According to DFT (r2SCAN), N trapped at a vacancy in Pt [Fm-3m] (N next to 4 Pt) (remark: run without spin, though r2SCAN would give the crystal moments) has a closest N-Pt contact of 1.93 Å, a distance from N to the nearest occupied ideal Pt lattice site of 1.64 Å and a distance from N to the nearest Pt vacancy of 4.2 Å.